Calculated properties

Compound, Symmetry, Case, measured, Functional, Result
rhombohedral AuPd₂RhMg₄, "R3̄m, No. 166", -1% [0001] uniaxial strain, -, r2SCAN meta-GGA, cell length a 4.480 Å; c lattice constant 21.70 Å; calculated density 8.056 g/cc; average nearest-neighbor distance 2.669 Å; smallest first-neighbour distance of rhodium 2.646 Å; longest center-to-vertex distance in the Rh coordination polyhedron 2.720 Å
rhombohedral Al₄GaAsSb₄, "R3m, No. 160", under biaxial strain of -3% in the (0001) plane, -, DFT (PBEsol), cell length a 4.162 Å; c lattice constant 53.39 Å; calculated density 4.600 g/cc; average nearest-neighbor distance 2.564 Å; smallest first-neighbour distance of aluminum 2.457 Å; longest center-to-vertex distance in the Al coordination polyhedron 2.655 Å
gamma-GaSe, "R3m, No. 160", -, "a = 3.75, c = 23.91 Å (rhombohedral, 12 atoms per hexagonal cell, Se-rich, 52 to 53.5 at.% Se); GaSe (phase not stated): density = 5.03 g/cm³ (298 K)", HSE06+D3, cell length a 3.760 Å; c lattice constant 24.50 Å; calculated density 4.940 g/cc; average nearest-neighbor distance 2.453 Å; smallest first-neighbour distance of selenium 2.457 Å; longest center-to-vertex distance in the Se coordination polyhedron 2.458 Å
orthorhombic Al₃CuLa, "Fmm2, No. 42", -, -, DFT (PBEsol), cell length a 6.014 Å; cell length b 6.038 Å; c lattice constant 10.57 Å; calculated density 4.905 g/cc; average nearest-neighbor distance 2.573 Å; Al–neighbour distance averaged over the 4 closest atoms 2.597 Å
cubic CdZn₃S₄, "P4̄3m, No. 215", -, -, r2SCAN meta-GGA, cell length a 5.511 Å; calculated density 4.334 g/cc; average nearest-neighbor distance 2.369 Å
hexagonal InPd, "P6₃/mmc, No. 194", -, -, r2SCAN meta-GGA, cell length a 4.075 Å; c lattice constant 5.630 Å; calculated density 9.075 g/cc; average nearest-neighbor distance 2.742 Å
tetragonal Ga₅RhSc, "P4/mmm, No. 123", -, -, r2SCAN meta-GGA, cell length a 4.207 Å; c lattice constant 6.640 Å; calculated density 7.016 g/cc; average nearest-neighbor distance 2.611 Å
monoclinic Sc₃AsS₂Se₄, "Cm, No. 8", +1.5% [010] uniaxial strain, -, r²SCAN+D3(BJ), cell length a 18.54 Å; cell length b 3.800 Å; c lattice constant 6.535 Å; calculated density 4.286 g/cc; average nearest-neighbor distance 2.541 Å; smallest first-neighbour distance of arsenic 2.412 Å
orthorhombic Ga₃Rh₆Zr₂Hf, "Immm, No. 71", external pressure of 5 GPa, -, r2SCAN meta-GGA, cell length a 4.183 Å; cell length b 6.896 Å; c lattice constant 12.54 Å; calculated density 10.90 g/cc; average nearest-neighbor distance 2.701 Å; smallest first-neighbour distance of gallium 2.696 Å
TiW6, R-3m, -, -, r2SCAN meta-GGA, cell length a 4.469 Å; c lattice constant 19.22 Å; calculated density 17.25 g/cc; average nearest-neighbor distance 2.714 Å
monoclinic Y₂Ba₂O₅, "C2/m, No. 12", -1.5% [100] uniaxial strain, -, r2SCAN meta-GGA, cell length a 12.16 Å; cell length b 4.320 Å; c lattice constant 7.077 Å; calculated density 5.690 g/cc; average nearest-neighbor distance 2.343 Å; smallest first-neighbour distance of barium 2.639 Å
tetragonal InCu₂Sc₃, "P4/mmm, No. 123", -, -, r2SCAN meta-GGA, cell length a 3.279 Å; c lattice constant 10.47 Å; calculated density 5.562 g/cc; average nearest-neighbor distance 2.854 Å; In–neighbour distance averaged over the 14 closest atoms 3.228 Å
orthorhombic ZnMg₃O₄, "Cmmm, No. 65", external pressure of 6 GPa, -, r2SCAN meta-GGA, cell length a 5.896 Å; cell length b 8.342 Å; c lattice constant 2.953 Å; calculated density 4.626 g/cc; average nearest-neighbor distance 2.073 Å; smallest first-neighbour distance of oxygen 2.060 Å
hexagonal VTe₂, "P6̄m2, No. 187", under biaxial strain of -1% in the (0001) plane, -, r²SCAN+rVV10, cell length a 3.568 Å; c lattice constant 21.73 Å; calculated density 6.363 g/cc; average nearest-neighbor distance 2.699 Å; smallest first-neighbour distance of vanadium 2.699 Å; longest center-to-vertex distance in the V coordination polyhedron 2.699 Å
monoclinic BiLaBa₂O₆, "C2/m, No. 12", -1.5% [010] uniaxial strain, -, HSE06 hybrid DFT, cell length a 10.70 Å; cell length b 6.095 Å; c lattice constant 6.278 Å; calculated density 7.120 g/cc; average nearest-neighbor distance 2.243 Å; smallest first-neighbour distance of lanthanum 2.353 Å
Ti3WPd2, Cmmm, at 3 GPa, -, r2SCAN meta-GGA, cell length a 4.400 Å; cell length b 13.08 Å; c lattice constant 3.201 Å; calculated density 9.743 g/cc; average nearest-neighbor distance 2.682 Å; smallest first-neighbour distance of palladium 2.724 Å
orthorhombic AlBAsSb, "Pmm2, No. 25", +1.5% [001] uniaxial strain, -, r2SCAN meta-GGA, cell length a 3.792 Å; cell length b 3.840 Å; c lattice constant 5.750 Å; calculated density 4.651 g/cc; average nearest-neighbor distance 2.302 Å; smallest first-neighbour distance of boron 2.225 Å
tetragonal GaSc₃N₄, "I4/mmm, No. 139", external pressure of 7.5 GPa, -, r2SCAN meta-GGA, cell length a 4.420 Å; c lattice constant 8.753 Å; calculated density 5.061 g/cc; average nearest-neighbor distance 2.179 Å; smallest first-neighbour distance of nitrogen 2.156 Å; longest center-to-vertex distance in the N coordination polyhedron 2.220 Å
trigonal AlGa₂N₃, "P3m1, No. 156", +3% [0001] uniaxial strain, -, r2SCAN meta-GGA, cell length a 3.139 Å; c lattice constant 7.958 Å; calculated density 5.096 g/cc; average nearest-neighbor distance 1.933 Å; smallest first-neighbour distance of gallium 1.947 Å; longest center-to-vertex distance in the Ga coordination polyhedron 2.001 Å
triclinic ScInGeAl, "P1̄, No. 2", -, -, r2SCAN meta-GGA, cell length a 4.085 Å; cell length b 4.076 Å; c lattice constant 4.624 Å; calculated density 5.593 g/cc; average nearest-neighbor distance 2.883 Å; Ge–neighbour distance averaged over the 12 closest atoms 3.018 Å
trigonal Ga₃InP₃Sb, "P3m1, No. 156", -, -, r2SCAN meta-GGA, cell length a 4.044 Å; c lattice constant 13.38 Å; calculated density 4.722 g/cc; average nearest-neighbor distance 2.428 Å
tetragonal CoFeZrSc, "P4mm, No. 99", -, -, r2SCAN meta-GGA, cell length a 3.142 Å; c lattice constant 6.233 Å; calculated density 6.771 g/cc; average nearest-neighbor distance 2.700 Å; Fe–neighbour distance averaged over the 14 closest atoms 2.890 Å
orthorhombic ZnGeP₂, "C222, No. 21", -, ZnGeP2 (I-42d): density = 4.12 g/cm³ (single crystal), HSE06 hybrid DFT, cell length a 5.390 Å; cell length b 5.391 Å; c lattice constant 5.525 Å; calculated density 4.136 g/cc; average nearest-neighbor distance 2.354 Å; Ge–neighbour distance averaged over the 4 closest atoms 2.354 Å
trigonal Zn₂HgTe₃, "P3m1, No. 156", -, -, HSE06 hybrid DFT, cell length a 4.442 Å; c lattice constant 10.91 Å; calculated density 6.362 g/cc; average nearest-neighbor distance 2.689 Å; smallest first-neighbour distance of tellurium 2.655 Å; longest center-to-vertex distance in the Te coordination polyhedron 2.811 Å